- Zn-Rh-Pt compound ZnRh2Pt (I4/mmm, no. 139): DFT (r2SCAN) volume 14.0 Å³/atom